Simulation summary

Task: estimate the r2SCAN+rVV10 result for YSi (010) on a BeS (110) substrate.
Answer: shortest film–substrate distance 2.66 Å and interface dipole barrier -1.39 eV